Calculated properties

[r2SCAN] Y3Pt2Al9 [Immm]: DOS at EF = 0.33 per eV per atom
[r2SCAN] ZrPdCuAl [P-3m1]: DOS at EF = 0.51 per eV per atom
[r2SCAN+U+rVV10] Cs3SrCr2Br9 [P-3m1]: DOS at EF = 0.076 per eV per atom
[r2SCAN] VRhPt2 [P4/mmm]: DOS at EF = 0.97 per eV per atom
[r2SCAN] RuRh6Pd [P4/mmm]: DOS at EF = 1.12 per eV per atom
[r2SCAN] Ca2IrZn3Ga4 [P-4m2]: DOS at EF = 0.38 per eV per atom
[r2SCAN] YAuSi2 [Cmcm]: DOS at EF = 0.26 per eV per atom
[r2SCAN] Ti4GaC3 MAX phase: DOS at EF = 0.22 per eV per atom
[r2SCAN] Zr2Ti4Co3C3 [C2/c]: DOS at EF = 0.51 per eV per atom
[r2SCAN] Au5InTe [P4/mmm]: DOS at EF = 0.34 per eV per atom
[r2SCAN] TaNb2Si6 [C222]: DOS at EF = 0.33 per eV per atom
[r2SCAN] Sr2Au3Ga [Fmmm]: DOS at EF = 0.57 per eV per atom
[r2SCAN] Sc4IrTe [Pnma]: DOS at EF = 0.72 per eV per atom
[r2SCAN] Rh4IrCu [C2/m]: DOS at EF = 1.20 per eV per atom
[r2SCAN] Sc6Ga5Al [Immm]: DOS at EF = 0.40 per eV per atom
[r2SCAN] Pt2CdSi [Pmmn]: DOS at EF = 0.27 per eV per atom